Simulation summary

Formula  Symmetry  Case  Method  Result
Ga₅AlNAs₅  #6  -  GGA-PBE  formation energy -0.29 eV/atom
YAl2N3  Immm  on the lattice of YSc2N3  GGA-PBEsol  lowest optical phonon at the zone centre (negative if imaginary) -312.4 cm⁻¹
VN  P63/mmc  -1% biaxial strain in the (0001) plane  DFT-LDA  density of states within about 0.2 eV of the Fermi level 0.361 states/eV per atom; mean Fermi velocity 2.783 10⁵ m/s
SrCu2Sb2  P4/nmm  +0.5% biaxial strain in the (001) plane  PET-OMAD-S (machine-learned potential)  energy relative to the unstrained cell 0.314 meV/atom; mean in-plane stress, positive in tension 0.464 GPa